| Crystal | System | Theory | Remark | +1/0 CTL referenced to the VBM of amorphous In2O3 [eV] |
|---|---|---|---|---|
| Sn substituting for In, with H added, near the a-HfO2/a-In2O3 interface | 0.3 Å from interface 1 on the amorphous In2O3 side | r²SCAN | one site in one model; one charge is only metastable; the glass itself may hold the carrier; the same calculation in HSE06 missed its lab check | 1.52 |